Simulation summary

When a neutral N vacancy (site 3 of 3) in In2NAs (P1) (24-atom cell, from the pure elements) is calculated with r2SCAN, the formation energy is 0.63 eV. We ran PBEsol on the neutral tin vacancy (VSn) in Cu4SnSb (F-43m, #216) (24-atom simulation cell, with respect to the elemental phases) and found that its formation energy is -0.07 eV. When a neutral cobalt interstitial (Co_i) in HfCoNiSi3 (R3m, #160) (24-atom simulation cell, with respect to the elemental phases) is calculated with BLYP (remark: doubtful: it includes the strain energy of another functional's geometry), the formation energy is 0.13 eV. We ran r2SCAN on the neutral phosphorus vacancy (VP) (next to 1 Al and 3 In) in In5Al3P3As5 (Pm, #6) (32-atom simulation cell, with respect to the elemental phases) and found that its formation energy is 2.76 eV.